Simulation summary

Ru5Si3 (Pbam), Bi substituting for Ru (next to 8 Ru and 6 Si), 1 in 20 | GGA-PBEsol | near-Fermi-level density of states (DOS, window half-width ≈ 0.4 eV) 0.619 states/eV per atom
Au<sub>3</sub>Ca<sub>4</sub>Sb (I4/mmm), neutral missing Sb atom, 32-atom supercell | mBEEF | near-Fermi-level density of states (DOS, window half-width ≈ 0.4 eV) 0.479 states/eV per atom
AgCu7 (Cmmm), neutral Ag vacancy, 32-atom cell | HISS | near-Fermi-level density of states (DOS, window half-width ≈ 0.4 eV) 0.215 states/eV per atom
BrS<sub>23</sub>Ta<sub>12</sub> (P31m) | r2SCAN+D3(BJ) | near-Fermi-level density of states (DOS, window half-width ≈ 0.4 eV) 0.533 states/eV per atom
FePtRh<sub>2</sub> (P4/mmm), neutral missing Pt atom, 32-atom supercell | HSE | near-Fermi-level density of states (DOS, window half-width ≈ 0.4 eV) 0.527 states/eV per atom | spin polarization P close to the Fermi level 1.01 % | cell spin magnetic moment 37.24 μ_B | maximum spin magnetic moment on a single atom 3.707 μ_B
LaScNi10 (Pmmm), neutral Ni vacancy (site 2 of 5), 24-atom cell | r2SCAN+rVV10 | near-Fermi-level density of states (DOS, window half-width ≈ 0.4 eV) 0.905 states/eV per atom | spin polarization P close to the Fermi level -50.38 % | cell spin magnetic moment 7.033 μ_B | maximum spin magnetic moment on a single atom 0.595 μ_B
CaCu<sub>6</sub>Pd<sub>6</sub> (C2/m) | HSE | near-Fermi-level density of states (DOS, window half-width ≈ 0.4 eV) 0.209 states/eV per atom
AuCuMgY (F-43m) | GGA-PBEsol | near-Fermi-level density of states (DOS, window half-width ≈ 0.4 eV) 0.596 states/eV per atom